DFT results

According to r²SCAN on HSE06 geometries, the S_C–H_i center in cubic diamond (carbon) (charge 0, spin 1/2, about Cs symmetry, nucleus: C with 3 C at 1.47 to 1.55 Å and 1 S at 1.71 Å, 1.71 Å from the atom with the most spin, mean of 2 alike) (remark: in a test radical the isotropic part was over 25% off the all-electron value) has an isotropic ¹³C hyperfine coupling a of 64.4 MHz and an axial ¹³C hyperfine coupling b (A∥ = a + 2b) of 6.85 MHz.

According to DFT-HSE06, the Mg_Si–Ti_Si center in 4H-silicon carbide (4H polytype, charge -1, spin 1/2, on the quasi-cubic site of Si and the quasi-cubic site of Si, about C1 symmetry, nucleus: C with 4 Si at 1.88 to 1.90 Å, 2.88 Å from the atom with the most spin) has an isotropic ¹³C hyperfine coupling a of 13.4 MHz, an axial ¹³C hyperfine coupling b (A∥ = a + 2b) of 6.06 MHz, a net spin on the atom (in its Voronoi cell) of 0.054 electrons, a net s spin on the atom (in its PAW sphere) of 0.003 electrons and a net p spin on the atom (in its PAW sphere) of 0.032 electrons.